First-principles data

We ran r2SCAN meta-GGA on loellingite iron diarsenide (at 8 GPa) and found that its G_VRH is 142.2 GPa, its polycrystalline Young's modulus (Hill) is 340.8 GPa, its Poisson's ratio ν_H in the Hill approximation is 0.199, its isotropic aggregate V_P is 6.887 km s⁻¹ and its isotropic aggregate V_S is 4.223 km s⁻¹.

When Ru2PtAl3 (space group Cmmm) (at 1.5 GPa) is calculated with MS-B86bl, the theoretical band gap E_g is 0.00 eV.

We ran r2SCAN meta-GGA on RbK2TlBr4 (space group P2/m, #10) and found that its theoretical band gap E_g is 4.21 eV.

We ran DFT (PBEsol) on beta-zirconium monosilicide and found that its lowest optical phonon frequency at Γ (imaginary shown as negative) is 162.9 cm^-1.

We ran r2SCAN+D3(BJ)-ATM on CsLuO2 (space group P63/mmc, #194) (on the lattice of RbLuO2) and found that its theoretical direct gap E_g,dir is 3.397 eV.

We ran DFT (PBEsol) on ε-Cu3Sn (space group Pmmn, #59) (+1.6% biaxial strain in the (001) plane, other dimensions held) and found that its mean density of states in a window of roughly ±0.2 eV centred on E_F is 0.271 states/eV per atom, its strain energy is 6.174 meV/atom and its mean in-plane stress (negative in compression) is 4.332 GPa.

We ran rVV10 on Zr3TiS8 (space group R-3m, #166) and found that its theoretical direct gap E_g,dir is 0.474 eV.

When CrB-type ZrAl (space group Cmcm) is calculated with DFT-LDA, the lowest optical phonon frequency at Γ (imaginary shown as negative) is 128.1 cm^-1.